Simulation summary

Task: estimate the r²SCAN+D3(BJ) result for a substitutional Ge impurity at the Bi site (GeBi) (next to 6 S) in ordered BiSbS₁.₅Te₁.₅ (Cm) (substitution level 1/6).
Answer: calculated widest gap near the Fermi level 0.575 eV and calculated gap between filled and empty levels 0.000 eV

Q: What does PBE give for Cu substituting for Ag in Na3AgO (R-3m) (1 in 7)?
A: The calculated widest gap near the Fermi level is 0.282 eV and the calculated gap between filled and empty levels is 0.282 eV.